DFT results

| Compound | Space group | Functional | Result |
|---|---|---|---|
| calcium scandium selenide (CaScSe2) | R-3m | r2SCAN+SOC | D(E) averaged from about 0.2 eV below to about 0.2 eV above E_F 0.488 states/eV per atom; ⟨v_F⟩ 4.611 10⁵ m/s |
| WSn2S5Te | P3m1 | r2SCAN+D3(BJ)+SOC | D(E) averaged from about 0.2 eV below to about 0.2 eV above E_F 0.182 states/eV per atom |